First-principles data

Within DFT-PBEsol, Au2In3Sn [R3m, No. 160] ([1-100] axis strained uniaxially by +1%) is found to have a theoretical band gap Eg of 0.00 eV.